Calculated properties

SiO<sub>2</sub>/GaN system (polar GaN orientations), Ga atom (bonded to 2 N at 1.89 to 1.95 Å and 2 O at 1.98 to 2.00 Å; bonded to the added O; 0.8 Å into the GaN from the interface at the Ga face (0001) of GaN) at an N vacancy with added O (charge +1; 1.3 Å into the GaN from the interface at the Ga face (0001) of GaN) in a stack by hybrid DFT (HSE06) (remark: one small model of the interface) → intrinsic-atomic-orbital (IAO) charge of Ga (ground state) 1.04 e